Computed values

hybrid DFT (HSE06) predicts that monoclinic Ti4PAsBiSb (space group P2/m, monoclinic) has a D(E) averaged from about 0.2 eV below to about 0.2 eV above EF of 0.380 states/eV per atom, a GH of 60.52 GPa, an E_VRH of 153.8 GPa, a νH of 0.271, an isotropic aggregate VP of 5.276 km/s and a polycrystalline transverse sound velocity of 2.957 km/s. DFT-PBEsol predicts that R-Nb2O5 (space group C2/m) (-1% uniaxial strain along [001]) has a static dielectric constant ε0 of 31.4. When unstrained Nb2O5 (amorphous) is measured, the static permittivity is 41.4 (ac value).